Computed values

1. extra Cu atom in methyl-doped organosilicate glass (SiCOH) at one CH3 to three Si, +1 charge state, average over supercells: r2SCAN+rVV10 on r2SCAN geometries (remark: not checked against measurements; the glass is a bond-switching model) barrier for 10 Å migration out of its deepest site 0.75 eV